Calculated properties

wurtzite AlN in P63mc, interstitial C, charge -2, Cs symmetry, local vibrational mode: the highest of 2 / RPBE at r2SCAN's lattice / ν_harm 1137 cm⁻¹
clean Si(001)-2×1, strained by −1.5% in its plane, reaction Si2H6(g) → Si2H5* + H* (dissociative adsorption) at the two atoms of one dimer (bare Si and bare Si), 2.29 nm² cell / transition-state theory on HSE06-D3(BJ)//r2SCAN+rVV10 (remark: r2SCAN+rVV10 missed its lab check on barriers) / log10(rate/s⁻¹) per free site from the gas at 1 Torr, 600 °C 4.3 / log10(rate/s⁻¹) per free site from the gas at 1 Torr, 800 °C 3.7 / log10(rate/s⁻¹) per free site from the gas at 1 Torr, 1000 °C 3.4 / log10 of the rate coefficient in s⁻¹ for crossing the barrier out of the adsorbed state at 400 °C 9.9 / log10 of the rate coefficient in s⁻¹ for crossing the barrier out of the adsorbed state at 600 °C 10.2 / log10 of the rate coefficient in s⁻¹ for crossing the barrier out of the adsorbed state at 800 °C 10.5
monoclinic (P21/c) HfO2 with Sc on 18.8% of the cation sites and compensating vacancies on 4.69% of the O sites, stress-free, one quasi-random Hf26Sc6O61 cell / DFT (LDA) (remark: not checked against measurements) / tr(ε∞)/3 4.85
the reaction cyclo[CH(O)CH2CH2CHCHCH2CH2CH]* → cyclo[CCH2CH2CHCH(O)CH2CH2CH]* + H* on Ir(211) / r2SCAN+rVV10//rev-vdW-DF2 (remark: not checked against measurements) / energy change of the surface reaction, each species adsorbed on its own -0.81 eV
NH₃ adsorbed on the clean Nb(110) surface, coverage 0.81 per nm², intact / RPBE / length of the shortest adsorbate-to-surface N-Nb bond 2.40 Å
[MoO₃(C₂H₅O₂)]− in water, tetrahedral, singlet, ligand bound by 1 alcohol O, protonated at alcohol O; ligand, in any protonation state: ethylene glycol / ωB97M-V/SMD//B3LYP-D4 with no outer waters / highest occupied orbital eigenvalue εH -10.064 eV / lowest unoccupied molecular orbital (LUMO) energy (state may be diffuse) 0.926 eV / continuum solvation free energy ΔG_solv -265.1 kJ/mol / μ (center-of-mass origin) 7.11 D
amorphous InGaZnO₄ (a-InGaZnO₄), In atom (bonded to 6 O; 2.92 Å from the defect) at interstitial H (charge -1; as a hydroxyl; nearest metals Zn at 2.5 Å, Zn at 2.6 Å, In at 2.6 Å, In at 2.8 Å and Ga at 2.9 Å) / HSE06 on r2SCAN geometries (remark: such values missed their lab check, which had only other elements; a learned potential made the glass; metals trap two of the electrons, and in HSE06 such forms are almost never as stable as charge +1; includes a lasting rearrangement of the glass) / ¹¹⁵In C_Q 142 MHz
Co(CO)3(NO) adsorbed on bare NiAl(110), coverage 1.08 per nm², intact / r2SCAN+rVV10 / maximum change in Co–N bond length upon adsorption 0.232 Å / maximum change in Co–C bond length upon adsorption 0.154 Å
gas-phase HCl activation by Ru(CH₂CHCHCH₂)(CO)₂ through oxidative addition to yield RuH(CH₂CHCHCH₂)Cl(CO)₂ / ωB97X-D3(BJ) (remark: a species has a lower, rearranged form; the path may end in a higher isomer of the product) / net atomic charge of Ru in the product from Hirshfeld population analysis 0.31 e
cyclo[CH2CH2CH2CH2CH2] adsorbed on Si-terminated TiSi(210) (axes b < c < a) / detailed balance with unit sticking on rev-vdW-DF2 (remark: this method missed its lab check on binding energies) / lg(k_des/s⁻¹) at T = 200 °C 10.5 / lg(k_des/s⁻¹) at T = 300 °C 11.4 / lg(k_des/s⁻¹) at T = 400 °C 12.0
polar orthorhombic HfO₂ (space group Pca2₁), (101) film at +2% biaxial strain, uniform polarization reversal with oxygen crossing the cation planes, through Pbcm / r2SCAN+rVV10 (remark: this method missed its lab check; real films switch at far lower fields) / intrinsic coercive field from the maximum slope of the switching path, forward 19.3 MV/cm / ideal coercive field from the steepest point of the switching energy profile, backward 19.3 MV/cm
O interstitial in amorphous In-Ga-O (In:Ga = 1:1), at a site where it rests at charge 0 as a peroxide ion, with O bonded to In at 2.17 Å, In at 2.19 Å, and O bonded to Ga at 1.96 Å, Ga at 2.20 Å, In at 2.29 Å / DFT-HSE06 (remark: a learned potential made the glass; not checked against measurements, and a related check on crystals missed; a single hole may be bound too weakly; one site in one model) / effective correlation energy U -1.06 eV
SiO₂/Si(111) stack, interface 2 / DFT-HSE06 (remark: one small model of the interface; this method missed its lab check) / valence-band offset between Si and amorphous SiO₂, positive when the Si VBM is higher 3.65 eV / E_CBM(a-SiO₂) − E_CBM(Si) 2.70 eV
sublimation 1/2 Al2(NMe2)4(Me)2(s) → AlC5H15N2(g), molecular crystal, space group P21/c, 4 formula units per primitive cell, hypothetical packing copied from the Ga analogue, an ordered model of a disordered crystal / rev-vdW-DF2 (remark: this method missed its lab check on differences between like compounds; this functional's sublimation energies depend on the pseudopotentials) / static sublimation energy without vibrational contributions 156.4 kJ/mol / Δ_subH at 298 K (approximated by static Δ_subE − 2RT) 151.5 kJ/mol
hydrogen-containing amorphous carbon (36 at.% H, cell formula C₉₆H₅₄), reaction C=C + H2O → C(OH)-CH of one molecule with one C=C bond, at one 1.37 Å bond picked for a low product, with the attacked C bonded to 1 H and 2 C, and the double bond's other C to 3 C at angles of 108° and 127° to the bond / r2SCAN on r2SCAN+rVV10 geometries (remark: the same calculation in r2SCAN+rVV10 missed its lab check on reaction energies; the glass is a bond-switching model) / reaction energy ΔE referenced to the isolated molecule and the bare glass, negative if favorable -0.70 eV
Ga-Zn-O in the amorphous phase (Ga:Zn at. ratio 1:5), interstitial H (charge 0; as H on metal; nearest metals Zn at 1.7 Å, Zn at 1.7 Å, Ga at 2.9 Å, Zn at 3.0 Å and Zn at 3.1 Å) / DFT-r2SCAN (remark: not checked against measurements; a learned potential made the glass; the structure isn't a minimum in HSE06; this form is never the stable one in HSE06) / root-mean-square width of the entire electron spin resonance spectrum arising from indium, gallium and hydrogen hyperfine interactions 6.6 mT / rms width of the whole ESR spectrum from In, Ga and H hyperfine coupling with the dominant nucleus omitted 0.8 mT / effective fraction of the ~150-atom cell over which the spin is delocalised (participation ratio) 0.089
the gas-phase reaction CH2CCHCCH → CHCCHCCH + H / a collision-limit estimate on ωB97M(2)//PBE0-D3(BJ) with Lindemann falloff (remark: not checked against measurements) / log k upper limit (base 10, k in s⁻¹) at 300 °C and 100 Pa N₂ -15.8
amorphous In-Ga oxide (In:Ga = 3:1), O atom (bonded to 1 In and 3 Ga; to 3 Ga without the defect; 4.00 Å from the defect) at interstitial H (charge -1; as H on metal; nearest metals In at 1.7 Å, Ga at 2.3 Å, In at 3.0 Å, Ga at 3.2 Å and Ga at 3.2 Å) / DFT-r2SCAN (remark: such values missed their lab check; a learned potential made the glass; the structure isn't a minimum in HSE06; usually not the lowest form at this charge; includes a lasting rearrangement of the glass) / NQCC C_Q for ¹⁷O 1.87 MHz / asymmetry ηQ of the quadrupole coupling tensor 0.58
bromine–technetium neutral-atom pair in isolation, lowest electronic state found, relative to the separate atoms / scalar-relativistic PBE0 (remark: not checked against measurements) / two-body interaction energy at 2.2 Å separation -3.085 eV
low quartz (silicon(IV) oxide), O-site P (P_O), charge +1, spin 1, about C1 symmetry, nucleus: Si with 3 O at 1.59 Å and 1 P at 2.23 Å, 2.23 Å from the atom with the most spin / r2SCAN on HSE06 geometries (remark: the ground state is unsure; the isotropic part lacks core polarization) / isotropic hyperfine constant a(²⁹Si) -9.29 MHz / axial component b of the ²⁹Si hyperfine tensor (A∥ = a + 2b) -1.90 MHz
β-trisilicon tetranitride, H–O defect pair (Hᵢ–Oᵢ), charge 0, spin 1/2, about C1 symmetry, nucleus: Si with 4 N at 1.71 to 1.75 Å, 2.94 Å from the atom with the most spin / PBEsol on HSE06 geometries (remark: this charge is never the stable one) / spin density integrated over the atom's Voronoi cell 0.005 electrons
bare (100) face of TiN, tetrakis(dimethylamido)zirconium adsorbed, 1.16 nm² cell / transition-state theory on rev-vdW-DF2//r2SCAN+rVV10 (remark: not checked against measurements) / Arrhenius activation energy of molecular desorption at 250 °C 2.56 eV / common logarithm of k_des in s⁻¹ for the molecularly adsorbed species leaving intact at 150 °C -6.6 / common logarithm of k_des in s⁻¹ for the molecularly adsorbed species leaving intact at 250 °C -0.8 / common logarithm of k_des in s⁻¹ for the molecularly adsorbed species leaving intact at 350 °C 3.2 / common logarithm of k_des in s⁻¹ for the molecularly adsorbed species leaving intact at 450 °C 6.0
gas-phase reaction MoCl5 + SiH(OSiH3)3 → Mo(Si(OSiH3)3)Cl4 + HCl, second reactant: a molecular model of a hydride; surface modeled: silica / PBE0-D3(BJ)//ωB97X-D3(BJ) (remark: not checked against measurements; another of the model's groups binds in the highest saddle, which may lie too low) / ΔH‡(298 K) relative to separated reactants on the doublet surface 49.0 kJ/mol
Zn-Sn co-doped wurtzite AlN with 4.17% Zn and 4.17% Sn on the cation sites, stress-free, one quasi-random Al44Zn2Sn2N48 cell / DFT (LDA) (remark: not checked against measurements) / a-axis lattice parameter 3.108 Å / unit-cell dimension along the c axis 4.986 Å